{"formula": "Ta4Al3", "sg": "P6/mmm", "case": "V substituting for Ta (8-fold site), 1 in 16", "xc": "HSEsol", "electronic density of states near the Fermi level (within about 0.4 eV) [states/eV per atom]": 0.586}